Computed values

[LC-ωPBE-D3(BJ)/SMD//B3LYP-D4] Si–O bond breaking by OH⁻ in aqueous solution for Si(CH2OH)(OH)2–OSiH3, a cluster model of a low-k dielectric film or silane monolayer, 3 additional explicit water molecules, 1 M etchant, associative mechanism (remark: this method missed its lab check): Gibbs energy of the reactant complex relative to the separated reactants (25 °C) = -13.8 kJ/mol, Gibbs energy of the first transition state relative to the separated reactants (Si-O forms and H transfer, 25 °C) = 38.2 kJ/mol, Gibbs energy of the intermediate relative to the separated reactants (adduct, 25 °C) = 6.0 kJ/mol, Gibbs energy of the second transition state relative to the separated reactants (Si-O breaks, 25 °C) = 30.1 kJ/mol, Gibbs energy of the product complex relative to the separated reactants (25 °C) = -5.0 kJ/mol
[PBEsol on HSE06 geometries] monoclinic ZrO2 (P21/c), Si on Zr's site next to Si on Zr's site, charge +1, spin 1/2, about C1 symmetry, nucleus: Si with 6 O at 1.77 to 1.90 Å, part of the defect, 5.01 Å from the atom with the most spin (remark: the isotropic part lacks core polarization): isotropic ²⁹Si hyperfine coupling a = -0.11 MHz, axial ²⁹Si hyperfine coupling b (A∥ = a + 2b) = -0.23 MHz
[LAK ΔSCF on r²SCAN geometries] amorphous oxide of In and Zn in the atomic ratio 2:1, In atom (with a share of the trapped electrons; neighbours O at 2.13, 2.17 and 2.25 Å; nearest metal Zn at 2.65 Å; 4.25 Å from the defect) at interstitial H (charge -1; as a hydroxyl; nearest metals Zn at 2.4 Å, Zn at 2.5 Å, Zn at 2.5 Å, Zn at 2.6 Å and In at 3.0 Å) (remark: not checked against measurements; a learned potential made the glass; it may ionize in a larger cell; metals trap two of the electrons, and in HSE06 such forms are almost never as stable as charge +1; without the cell's charged background, about 0.2 eV higher per unit of positive charge): core-level In 3d binding-energy shift (relative to its element's mean in the defect-free film) = -0.65 eV
[LDA] HfSSe(Se-Hf-S)/HfSe2 in AbC BcA stacking, HfSSe on top and its atoms listed from the bottom, stacking sequence read from the bottom up, capital letters denote anions, lattice-matched by strain (remark: not checked against measurements; rough, as the gap is nearly or fully closed): energy relative to AbC AbC stacking = 45.19 meV per unit cell, interlayer spacing between the facing atomic planes = 3.085 Å, electrostatic potential step (vacuum above minus below) = 56.9 mV, interlayer shear mode of rigid layers = 7.8 cm-1, interlayer breathing mode of rigid layers = 27.9 cm-1
[HSE06 on r²SCAN geometries] amorphous oxide of In and Zn in the atomic ratio 1:3, In atom (bonded to 6 O; 2.73 Å from the defect) at an O vacancy holding two H (charge +2; as one H on metal and a hydroxyl; the missing O was bonded to 1 In and 3 Zn; nearest metals In at 1.9 Å, Zn at 2.2 Å, Zn at 2.2 Å, Zn at 2.3 Å and In at 3.3 Å) (remark: such values missed their lab check, which had only other elements; a learned potential made the glass): quadrupole coupling C_Q of ¹¹⁵In = -193 MHz
[r2SCAN] amorphous In-Zn oxide (In:Zn = 1:2), In atom (neighbours O at 2.16, 2.18, 2.26, 2.29 and 2.59 Å; nearest metal Zn at 2.86 Å; 1.78 Å from the defect) with the most spin in its sphere at an O vacancy with one H 2.4 Å away (charge 0; as H on metal; the missing O was bonded to 2 In and 1 Zn; the metals nearest to the vacant site are In at 1.8 Å, Zn at 1.8 Å, In at 2.4 Å, In at 3.1 Å and Zn at 3.7 Å) (remark: not checked against measurements; a learned potential made the glass; this method's Ga and In couplings were 30 to 70% too small in two measured radicals; the isotropic part lacks core polarization; this form is never the stable one in HSE06): isotropic ¹¹⁵In hyperfine coupling = 2683 MHz, principal ¹¹⁵In hyperfine value (smallest in size) = 2607 MHz, principal ¹¹⁵In hyperfine value (middle in size) = 2611 MHz, principal ¹¹⁵In hyperfine value (largest in size) = 2832 MHz
[RPBE//r²SCAN+rVV10] clean GaP(110), etch step *PH2 + *PH → *P + PH3(g) (PH3 forming from PH2 and a neighbouring PH; once the site has reacted with 3 HBr), A_cell = 1.25 nm² (remark: not checked against measurements; a better way to the gas may need less; the product's form varies between like surfaces): desorption energy of the gaseous product = -0.11 eV
[r2SCAN] Co in place of Ru at the RuAl(110) / TaN(0001) (WC-type, Ta-terminated) coincidence interface, lowest-energy site, one solute atom per 1.51 nm², 6:10 surface unit cell match, twist angle 24.7°, TaN strain 1.6% and -0.5% (remark: an idealized interface, with no sites tried inside the TaN): shortest Co-Al distance from the solute = 2.37 Å, shortest Co-Ru distance from the solute = 2.82 Å, Bader charge of the Co solute = -1.41 e, Hirshfeld magnetic moment of the Co solute = 0.47 μB, Voronoi volume of the Co solute = 12.7 Å³
[HSE06] ZnTe (F-43m), vacancy of Zn, net spin 0 μB at charge 0 and 1 μB at charge -1 (remark: the spin is unsure; one vibration describes it poorly; such values missed their lab check): effective phonon energy (charge 0, along the 0/-1 configuration coordinate) = 15 meV, Huang Rhys factor (charge -1, from the geometry of charge 0) = 92, effective phonon energy (charge -1, along the 0/-1 configuration coordinate) = 16 meV, emission width at 0 K (electron capture at charge 0) = 0.23 eV
[PBEsol] clean Pt(111) surface, band of the symmetric Mo-Cl stretch of Cl bonded to Mo (one mode per cell) at the reacting site after the step MoO2Cl2 → MoOCl2* + O*, 1.1 nm² per periodic cell (remark: not checked against measurements; the product may have lower forms): infrared intensity (per cell, field normal to the surface) = 15 km/mol
[LC-ωPBE-D3(BJ)/SMD//B3LYP-D4] aqueous reaction Sc(OH)2(H2O)-OSi(OH)3 + H3PO4 (Sc–O cleavage, Sc silicate cluster model), extra explicit waters: 3, etchant: 1 M, path: new group binds to the metal first (remark: this method missed its lab check; includes the metal's uptake of water; the metal may hold too few waters; forms with a further bridge, which can be much lower, were left out): Gibbs energy of the reactant complex relative to the separated reactants (25 °C) = -86.5 kJ/mol, Gibbs energy of the first transition state relative to the separated reactants (Sc-O forms, 25 °C) = -64.5 kJ/mol, Gibbs energy of the first intermediate relative to the separated reactants (with the bond whole and a new group other than water on the metal, 25 °C) = -118.9 kJ/mol, Gibbs energy of the second transition state relative to the separated reactants (H transfer, 25 °C) = -79.5 kJ/mol, Gibbs energy of the second intermediate relative to the separated reactants (with the bond whole and a new group other than water on the metal, 25 °C) = -82.6 kJ/mol, Gibbs energy of the third transition state relative to the separated reactants (Sc-O breaks, 25 °C) = -69.0 kJ/mol
[r2SCAN] BAs:Sn (F-43m, N_Sn = 5.7×10²⁰ cm⁻³, 1.56% of B sites), r2SCAN cell size and shape kept as before doping, periodically spaced neutral dopants, local point group -43m (remark: not checked against measurements): mean nearest-neighbor distance of Sn = 2.425 Å, displacement of Sn from the lattice site = 0.00 Å, mean nearest-neighbor distance of the replaced atom in the undoped host = 2.072 Å
[RPBE-D3//r²SCAN+rVV10] O2 on fluorinated hexagonal La2O3(0001) exposing 15.0 F per 100 Å², not dissociated, surface concentration 0.83E14 cm-2 (remark: not checked against measurements; one of several forms of this termination; the surface is metastable, as it has a lower form): adsorption energy (negative if bound) = -0.05 eV
[ωB97M-V with measured sublimation enthalpies and rev-vdW-DF2's formation energy of the solid] reaction Ru(CO)4(g) + Al(CH3)3(g) → RuAl(s) + 3/2 C2H6(g) + 4 CO(g) (remark: this method missed its lab check): reaction enthalpy at 298 K = -1.77 eV
[rev-vdW-DF2] SiI2OCH(CH2N(CH3)2)(CH3) adsorbed on Ni/Si-terminated NiSi(111) precovered with 10.4 O per nm², slab cell with a surface area of 1.54 nm² (remark: the surface itself rearranges; the layer rearranges into a lower form than its reference; an adsorbed state may be short-lived; may include a further rebuilding of the surface): shortest bond from adsorbate N to surface Si = 2.10 Å, shortest bond from adsorbate Si to surface Si = 2.39 Å, longest C-C bond length within the adsorbate = 1.54 Å, longest C-N bond length within the adsorbate = 1.53 Å, C-O bond length within the adsorbate = 1.44 Å, O-Si bond length within the adsorbate = 1.65 Å
[PBEsol at r²SCAN's lattice] alpha-quartz GeO2 (P3121), N on O's site next to P on Ge's site, charge 0, C1 symmetry, local vibrational mode: the 2nd highest of 7 (remark: its lab check passed, but had no case like this; may lie within the host's longitudinal optical band): harmonic wavenumber = 978 cm-1
[r²SCAN+rVV10] hydroxylated α-Al2O3(0001), with 5.1 terminal OH and 5.1 bridging OH per nm², etch step *Al + *OH + HBr(g) → *Al-Br + H2O(g) (HBr turning OH into H2O), 1.37 nm² cell (remark: other bonds change too; the saddle covers only a later part of the step): calculated gap of the thin slab with its surface states (at the transition state) = 5.11 eV
[binary-encounter-Bethe (BEB) theory on G0W0 levels//ωB97X-D3(BJ)] gaseous MnF3, name: manganese trifluoride (remark: not checked against measurements): electron-impact ionization rate coefficient (Maxwellian electrons, kT = 2 eV) = 2.4e-17 m³/s, electron-impact ionization rate coefficient (Maxwellian electrons, kT = 3 eV) = 3.8e-16 m³/s, electron-impact ionization rate coefficient (Maxwellian electrons, kT = 5 eV) = 4.1e-15 m³/s, electron-impact ionization rate coefficient (Maxwellian electrons, kT = 10 eV) = 3e-14 m³/s
[DD-PBE0 on HSE06 geometries] GaAs, Ga on the As site adjacent to a Si-for-As substitution (Ga_As–Si_As), charge +1, spin 1, about Cs symmetry, nucleus: As with 4 Ga at 2.42 to 2.47 Å, 4.03 Å from the atom with the most spin, mean of 2 alike (remark: the ground state is unsure; the isotropic part lacks core polarization): isotropic ⁷⁵As hyperfine coupling a = 6.91 MHz, axial ⁷⁵As hyperfine coupling b (A∥ = a + 2b) = 10.6 MHz
[LAK on r²SCAN geometries] a-In–Ga–Zn–O with cation ratio In:Ga:Zn = 1:2:1, In atom (bonded to 6 O at 2.18 to 2.39 Å), non-defective cell, melt-quench realization 8 (remark: such values missed their lab check, which had only other elements; a learned potential made the glass; the sign means little, as η is near 1): quadrupole coupling C_Q of ¹¹⁵In = -137 MHz
[r²SCAN with half a core hole] amorphous oxide of Ga and Zn in the atomic ratio 5:1, O atom (neighbours Ga at 1.84 Å (which has 4 O), Ga at 1.87 Å (4 O), Ga at 1.93 Å (5 O)), defect-free, melt-quenched sample 2, broadened by 1 eV, energy scale aligned to the experimental peak of ZnO (remark: such values missed their lab check; a learned potential made the glass): onset of the O K-edge absorption (where the cross-section reaches 0.25 Mb) = 532.82 eV, centroid of the O K-edge absorption (over 528 to 548 eV) = 539.56 eV, peak energy of the O K-edge absorption (1st of 3 peaks) = 535.9 eV, peak energy of the O K-edge absorption (2nd of 3 peaks) = 541.0 eV, peak energy of the O K-edge absorption (3rd of 3 peaks) = 544.1 eV
[HSE06 on r²SCAN geometries] amorphous Ga-Zn oxide (Ga:Zn = 1:1), Ga atom (with a share of the trapped electrons; neighbours O at 1.87, 1.88 and 2.03 Å; H at 1.99 Å; nearest metal Zn at 2.40 Å; 1.72 Å from the defect) at an O vacancy holding one H (charge -1; as H on metal; the missing O was bonded to 2 Ga and 1 Zn; nearest metals Ga at 1.7 Å, Ga at 2.0 Å, Zn at 2.2 Å, Ga at 3.6 Å and Ga at 3.6 Å) (remark: such values missed their lab check; a learned potential made the glass; metals trap two of the electrons): quadrupole coupling C_Q of ⁷¹Ga = 21.7 MHz, field-gradient asymmetry η = 0.78
[PBEsol ΔSCF on r²SCAN+rVV10 geometries] clean Pd(111) surface, surface Pd atom (bonded to 9 Pd, and to C of the adsorbate; 0.2 Å above the adsorbate-free surface's top heavy atom; one of 2 alike) beside reacted GaEt3 (split into C2H5Ga (on Pd) and 2 × C2H5 (on Pd)), surface coverage 0.95 nm⁻² (remark: its lab check passed, but had no case like this; other products may be lower): core-level Pd 3d5/2 binding energy (from the Fermi level, calibrated to one measured line) = 335.77 eV, core-level Pd 3d5/2 binding-energy shift (relative to the substrate's own line) = 0.68 eV
[LAK on r²SCAN geometries] amorphous oxide of In and Ga in the atomic ratio 3:1, O atom (bonded to 3 In and 1 Ga; 3.91 Å from the defect) at interstitial H (charge -1; as H on metal; nearest metals In at 1.7 Å, In at 2.0 Å, In at 3.0 Å, In at 3.3 Å and In at 3.4 Å) (remark: such values missed their lab check; a learned potential made the glass; usually not the lowest form at this charge): quadrupole coupling C_Q of ¹⁷O = -2.32 MHz